According to DFT (r2SCAN), Mg₃HgRhNi [C2] has a vL (polycrystal) of 3.657 km s⁻¹, a polycrystalline transverse sound velocity of 2.061 km s⁻¹ and a Debye temperature derived from elastic moduli of 260.9 K. At the PET-OMat-S (machine-learned potential) level, Mg6In2N [Fm-3m] shows a vL (polycrystal) of 4.611 km s⁻¹, a polycrystalline transverse sound velocity of 2.443 km s⁻¹ and a Debye temperature derived from elastic moduli of 301.1 K. At the DFT-PBEsol level, MgYAl₄ [Immm] shows a vL (polycrystal) of 6.568 km s⁻¹, a polycrystalline transverse sound velocity of 4.006 km s⁻¹ and a Debye temperature derived from elastic moduli of 489.7 K. According to PET-OMAD-S (machine-learned potential), Hg₃MgS₄ [P-43m] has a vL (polycrystal) of 3.511 km s⁻¹, a polycrystalline transverse sound velocity of 1.565 km s⁻¹ and a Debye temperature derived from elastic moduli of 180.9 K.